DFT results

Compound, Space group, Theory, Direct-transition absorption onset at α = 1 × 10⁴ cm⁻¹ [eV], Computed absorption onset relative to the band gap [eV], Direct-transition absorption onset at α = 10 × 10⁴ cm⁻¹ [eV], Direct optical absorption coefficient α at λ = 589 nm [per μm], Ideal PCE at 0.5 μm absorber thickness (direct transitions only) [%]
Rb2VCl4F, P4/mmm, r²SCAN+U+rVV10 shifted to the HSE06 gap, 4.29, 1.07, 4.73, 0.00, 0.0
YTaO2(TeO3)2, Cmce, r²SCAN shifted to the HSE06 gap, 4.96, 0.69, 5.28, 0.00, 0.0
CsLaMgBr₆, "P3̄1c, trigonal", r²SCAN+rVV10 shifted to the HSE06 gap, 5.57, 0.03, 5.65, 0.00, 0.0
C₅H₅CdCl₃N₄, "P2₁/c, monoclinic", r²SCAN+rVV10 shifted to the HSE06 gap, 4.39, 0.08, 4.63, 0.00, 0.0
AgAu(CN)4, P2/c, r²SCAN shifted to the HSE06 gap, 4.21, 0.14, 4.31, 0.00, 0.0
TlTa(AsO4)2, P-3m1, r²SCAN shifted to the HSE06 gap, 5.00, 0.42, 5.49, 0.00, 0.0
GeO2, R32, r²SCAN shifted to the HSE06 gap, 6.23, 0.84, 6.49, 0.00, 0.0
NaGdGe₂O₆, "C2/c, monoclinic", r²SCAN shifted to the HSE06 gap, 5.57, 0.21, 6.50, 0.00, 0.0